Within PBE+D3(BJ), WNb3Se7Te (P3m1) (+0.75% biaxial strain in the (0001) plane) (remark: doubtful) is found to have a density of states within about 0.4 eV of the Fermi energy of 0.593 states/eV per atom.

Within r²SCAN, WCr3O8 (Pm) (-1.5% biaxial strain in the (001) plane) is found to have a density of states within about 0.4 eV of the Fermi energy of 0.278 states/eV per atom, a spin polarisation of the electronic states near the Fermi level of 76.82 % and a largest single-site spin moment (m_max) of 2.213 μB.

Within r²SCAN, V2CoNiSi8 (R3m) is found to have a density of states within about 0.4 eV of the Fermi energy of 0.410 states/eV per atom.

Within vdW-DF-C09, Fe9PtPd2 (P4/mmm) is found to have a density of states within about 0.4 eV of the Fermi energy of 1.136 states/eV per atom, a spin polarisation of the electronic states near the Fermi level of -48.95 % and a largest single-site spin moment (m_max) of 2.698 μB.

Within r²SCAN, CaCdCoAs2 (I-4m2) is found to have a density of states within about 0.4 eV of the Fermi energy of 0.319 states/eV per atom and a largest single-site spin moment (m_max) of 1.958 μB.

manganese antimonide (MnSb) (Cmcm) was studied in GGA-PBE, where its density of states within about 0.4 eV of the Fermi energy equals 0.811 states/eV per atom and its largest single-site spin moment (m_max) equals 2.611 μB. As measured, MnSb (NiAs type, P63/mmc) has an ordered moment of 3.3 μB (powder, for Mn, 293 K, magnetic form factor extrapolated to zero scattering vector, neutron diffraction).

Within AM05, MnFeIn4O8 (F-43m) (remark: not the ground state; doubtful) is found to have a density of states within about 0.4 eV of the Fermi energy of 0.243 states/eV per atom and a spin polarisation of the electronic states near the Fermi level of -90.25 %.

Within GGA-PBEsol, LaPdFeGe2 (F222) ((001) in-plane biaxial strain of -2.4%) is found to have a density of states within about 0.4 eV of the Fermi energy of 0.784 states/eV per atom, a largest single-site spin moment (m_max) of 2.051 μB, an energy difference ΔE with respect to the unstrained lattice of 10.38 meV per atom and a mean in-plane stress (negative in compression) of -3.633 GPa.